- vacuum-separated Hf₀.₅Zr₀.₅O₂ (001) slab containing 6 cation layers and constructed from the monoclinic structure (space group P21/c), 4 H₂O adsorbed on each side of the slab per 27 Å² cell, alternating Hf and Zr cation planes: HSE06 on r2SCAN+rVV10 geometries (remark: not checked against measurements; some molecules are loosely bound and turn easily; sensitive to the arrangement of H) vacuum-level difference ΔE_vac between the two sides (absolute value) 0.17 eV, ionization potential change ΔI compared with the bare slab (bulk valence band top to vacuum level, both faces averaged) -0.87 eV